First-principles data

HSE06+D3(BJ) run on Nb3SeS8 in C2/m (remark: doubtful: the cell and its end members may not have kept one structure) finished: enthalpy of mixing ΔH_mix from the C2 end members SeS2 and NbS2 = 128.6 meV atom⁻¹